First-principles data

| Crystal | Space group | System | Theory | Result |
|---|---|---|---|---|
| ordered MgHf₀.₅Ti₀.₅N₂ | P2/m | uniaxial [001] strain of +1.5% | PET-OMAD-S (machine-learned potential) | atomic volume 11 Å³ per atom |
| YSn₃Sb₄ | Pm-3m | - | PET-OMAD-S (machine-learned potential) | compression modulus 53 GPa |
| CaPtAu₂ | P4/mmm | - | MACE-MPA-0 (machine-learned potential) | compression modulus 111 GPa |
| BaLi₂AgZn | I4mm | - | GGA-PBEsol | density of states within about 0.2 eV of the Fermi energy 0.529 states/eV per atom |